First-principles data

Calculations on SrGaSn in #156 with PBEsol yield an Allen–Dynes logarithmic average frequency of 7.2 meV, a London penetration depth λL in the clean limit of 73 nm, an intrinsic coherence length ξ0 of 100 nm, a superconducting gap variation over the Fermi surface of 44 % and a λ⟨ω²⟩ of 79 meV². Calculations on NaAlGe in #129 with PBEsol yield an Allen–Dynes logarithmic average frequency of 12.8 meV, a London penetration depth λL in the clean limit of 122 nm, an intrinsic coherence length ξ0 of 2329 nm and a λ⟨ω²⟩ of 124 meV². With PBEsol, we obtain for ThBeSi in #194 an Allen–Dynes logarithmic average frequency of 23.4 meV and a λ⟨ω²⟩ of 114 meV². With PBEsol, we obtain for CuIn in #191 an Allen–Dynes logarithmic average frequency of 10.6 meV and a λ⟨ω²⟩ of 60 meV². With PBEsol, we obtain for Th2CN in #166 an Allen–Dynes logarithmic average frequency of 26.4 meV, a London penetration depth λL in the clean limit of 52 nm, an intrinsic coherence length ξ0 of 265 nm, a superconducting gap variation over the Fermi surface of 37 % and a λ⟨ω²⟩ of 516 meV². Calculations on NaLi2 in Fd-3m with PBEsol yield an Allen–Dynes logarithmic average frequency of 17.8 meV and a λ⟨ω²⟩ of 121 meV². With PBEsol, we obtain for Pt5InP in #123 an Allen–Dynes logarithmic average frequency of 11.5 meV and a λ⟨ω²⟩ of 44 meV². With PBEsol, we obtain for TiBe5 in #191 an Allen–Dynes logarithmic average frequency of 35.0 meV, a London penetration depth λL in the clean limit of 70 nm, an intrinsic coherence length ξ0 of 2221 nm and a λ⟨ω²⟩ of 736 meV². Calculations on TiP in #194 with PBEsol yield an Allen–Dynes logarithmic average frequency of 26.4 meV, a London penetration depth λL in the clean limit of 59 nm, an intrinsic coherence length ξ0 of 2286 nm, a λ⟨ω²⟩ of 329 meV² and a μ₀H_c(0 K) of 2 mT. With PBEsol, we obtain for LaInSn2 in P4/mmm an Allen–Dynes logarithmic average frequency of 9.6 meV, a London penetration depth λL in the clean limit of 40 nm, an intrinsic coherence length ξ0 of 1036 nm, a λ⟨ω²⟩ of 63 meV² and a Jd (clean limit) of 6 MA/cm². With PBEsol, we obtain for BaSrHg in #107 an Allen–Dynes logarithmic average frequency of 6.4 meV and a λ⟨ω²⟩ of 20 meV². With PBEsol, we obtain for HfZrCu in #46 an Allen–Dynes logarithmic average frequency of 9.0 meV, a London penetration depth λL in the clean limit of 90 nm, an intrinsic coherence length ξ0 of 9 nm, a superconducting gap variation over the Fermi surface of 32 % and a λ⟨ω²⟩ of 215 meV².